formula; space group; case; method; remark; result
arsenopyrite-type FeSbS; -; -; HSE06; -; calculated band gap 1.35 eV
TiV2O4; Cmmm; temperature: 300; Boltzmann equation in r²SCAN+U; without scattering by spins; "mean lattice thermal conductivity at 300 K by the Boltzmann equation in r2SCAN+U 13.59 W/(m K); lattice thermal conductivity in its worst direction at 300 K by the Boltzmann equation in r2SCAN+U 8.73 W/(m K); ratio of the best direction's lattice thermal conductivity to the worst's at 300 K by the Boltzmann equation in r2SCAN+U 2.49"
Aurivillius-phase SrBi2Ta2O9; Cmc21; -; r²SCAN; -; magnetic moment 0.00 μB/atom
Cd2Sn2AsP3; C2; temperature: 300, mass of: As, mass: 31.0; Boltzmann equation in r²SCAN+rVV10, with As's mass set to 31; -; "share of the lattice thermal conductivity that is tunnelling between modes at 300 K by the Boltzmann equation in r2SCAN, with one element's mass changed 0.44 %; share of the heat-carrying phonons' scattering that is by four-phonon collisions at 300 K by the Boltzmann equation in r2SCAN, with one element's mass changed 20.2 %; free path beyond which half of the heat is carried at 300 K by the Boltzmann equation in r2SCAN, with one element's mass changed 260.7 nm; lattice thermal conductivity along a at 300 K by the Boltzmann equation in r2SCAN, with one element's mass changed 13.72 W/(m K); lattice thermal conductivity along b at 300 K by the Boltzmann equation in r2SCAN, with one element's mass changed 12.44 W/(m K); lattice thermal conductivity along c at 300 K by the Boltzmann equation in r2SCAN, with one element's mass changed 13.41 W/(m K)"
ThCoC2; Amm2; -; the Boltzmann equation for a metal (r²SCAN, scaled by Ziman's formula, with PBEsol's spin-orbit correction); -; phonon-limited resistivity at 77 K by Ziman's formula in r2SCAN, with any correction for spin-orbit coupling 8.76 μΩ cm
CeMgAg; P-62m; -; r²SCAN; the magnetic order is undecided; magnetic moment 0.49 μB/atom
BaLaCuSe3; Pnma; -; r²SCAN; -; lattice thermal conductivity in its best direction at 300 K by the Boltzmann equation in r2SCAN 1.78 W/(m K)
Ti3Si; P42/n; (2 1 0) surface; GGA-PBEsol; -; surface energy 2.28 J/m2